Simulation summary

- Ti3AlN4 in Pm-3m, #221, dilute H dopant: DFT-r2SCAN enthalpy of solution of H substituting for N -0.60 eV, E_sol(H_N) at the solubility limit -0.22 eV, relaxation volume of H on the N site -1.0 Å3